Computed values

C8H7BrO (space group Cc, No. 9)
functional: r²SCAN+rVV10
V_zz at the O nucleus: -17.9 ×10²¹ V/m²
O quadrupolar asymmetry parameter η_Q: 0.25
magnitude of e²qQ/h at the O site: 11.1 MHz
highest-frequency O NQR line: 3.28 MHz
V_zz at the Br nucleus: 74.6 ×10²¹ V/m²
Br quadrupolar asymmetry parameter η_Q: 0.14

CoFeF4 (space group P21/c, No. 14)
functional: r²SCAN+U
V_zz at the Co nucleus: -9.65 ×10²¹ V/m²
Co quadrupolar asymmetry parameter η_Q: 0.23
magnitude of e²qQ/h at the Co site: 98.0 MHz
highest-frequency Co NQR line: 20.9 MHz
V_zz at the Fe nucleus: 16.6 ×10²¹ V/m²
Fe quadrupolar asymmetry parameter η_Q: 0.29

CaZn2Ge2 (space group P4/nmm, No. 129)
functional: r2SCAN
V_zz at the Ca nucleus: 0.99 ×10²¹ V/m²
Ca quadrupolar asymmetry parameter η_Q: 0.00
magnitude of e²qQ/h at the Ca site: 0.972 MHz
highest-frequency Ca NQR line: 0.208 MHz

Ag3Au4Al (space group P4/mmm, No. 123)
functional: r2SCAN
V_zz at the Al nucleus: -0.16 ×10²¹ V/m²
Al quadrupolar asymmetry parameter η_Q: 0.00
magnitude of e²qQ/h at the Al site: 0.571 MHz
highest-frequency Al NQR line: 0.171 MHz